Computed values

Boltzmann equation in r²SCAN predicts that Rb₂Cd₃O₄ in C2/c (temperature: 300) has a directionally averaged lattice thermal conductivity κ_L at 300 K from the r2SCAN phonon BTE of 0.91 W m-1 K-1, a minimum principal component of κ_ph(300 K) from the BTE at the r²SCAN level of 0.76 W m-1 K-1, a max-to-min anisotropy ratio of the phonon thermal conductivity at 300 K from r²SCAN BTE calculations of 1.56, a mean fractional phonon linewidth ⟨Γ/ω⟩ at T = 300 K from r²SCAN of 5.8 % and a wave-like tunneling fraction of the lattice thermal conductivity at 300 K calculated with r2SCAN of 33 %.

r²SCAN, from the Fermi surface predicts that Ru₂MnGe in Fm3̄m has an average plasma frequency ω_p of 3.77 eV.

r²SCAN+rVV10 gives ramsdellite titanium dioxide in Pnma a total magnetic moment per atom of 0.0 μ_B/atom.

r2SCAN meta-GGA gives BaInSn in P3m1 a line resistivity at 8 nm linewidth and 300 K (square cross-section, r2SCAN) of 125.5 uOhm cm.

r2SCAN meta-GGA gives inverse Heusler Fe₂NiSi a volume per atom of 11 Å³/atom.

r²SCAN+rVV10 predicts that RbPdTlH2 in P-6m2 has a volumetric mass density of 6.11 g cm⁻³, an energy relative to the most stable decomposition products of 85 meV atom⁻¹, an E_coh per atom of 2.66 eV atom⁻¹ and a Fermi-level density of states of 0.16 per eV per atom.

r²SCAN+rVV10 gives K2Ag3BH4 in R3 a transparency bandwidth above the lowest plasmon energy of 0.20 eV, a width of the hyperbolic energy window of 2.24 eV, a metric chroma (C*) of 11, a L* value of 86, a CIELAB red–green component of -4 and a b* (yellowness/blueness) of 10.

r2SCAN meta-GGA gives Tl4OBr2 in I4/mmm a calculated band gap of 0.6 eV.

DFT (PBE) predicts that LiN₂ in I4/mmm has a volumetric mass density of 1.82 g cm⁻³, an energy relative to the most stable decomposition products of 122 meV atom⁻¹, an E_coh per atom of 4.10 eV atom⁻¹ and a Fermi-level density of states of 0.50 per eV per atom.

HSE06 hybrid DFT predicts that magnesium orthostannate (Mg₂SnO₄) in P4₁22 has a calculated band gap of 4.8 eV.

a calculation of effective masses (r²SCAN on HSE06+D3's structure, without spin-orbit coupling) gives LaMg₂I₇ in Cmcm (remark: or more) an electron effective mass in the heaviest direction of 50 m₀.

r²SCAN+rVV10 predicts that La₂Os₂I in P6₃/mmc has a formation energy from the elements of -0.7 eV atom⁻¹.

r²SCAN with independent particles and G0W0's gap predicts that calcium metatantalate (CaTa₂O₆) in Pm3̄ has an IPA optical dielectric constant of 4.29, an Abbe no. of 27.7, a spread in the absorption edge across light polarizations of 0.00 eV and an absorption coefficient at 285 nm of 0.00 per μm.

r2SCAN meta-GGA gives Pb2HfTiO6 in P4mm a volumetric mass density of 9.02 g cm⁻³, an energy relative to the most stable decomposition products of 15 meV atom⁻¹ and an E_coh per atom of 6.02 eV atom⁻¹.

r2SCAN meta-GGA gives Nb₃B₃C in Cmcm a total magnetic moment per atom of 0.0 μ_B/atom.

DFT (PBEsol) gives Th₃PbSb₂ in P3̄m1 a formation energy from the elements of -0.7 eV atom⁻¹.